First-principles data

La4Cs4SeS3Te4 in R3m by MN15 (remark: doubtful: it includes the strain energy of another functional's geometry) -> excess enthalpy over a mechanical mixture of R3m LaCsSeTe and R3m LaCsSTe 1.209 meV per atom